Computed values

We ran TASK on an As dangling bond (backed by two Ga and one In) with added Cl near the interface of Al2O3 on In0.5Ga0.5As(110) (1.0 Å into the In0.5Ga0.5As from interface 2, the lower (110) face of In0.5Ga0.5As against Al2O3) (remark: one site in one model; shallow levels aren't counted; a lower structure may be missing; the passivant also bonds to other atoms; a nearby site is lower; a lower state of another sort isn't counted) and found that its defect charge q stable over the whole In$_{0.5}$Ga$_{0.5}$As bandgap is 0.00 e.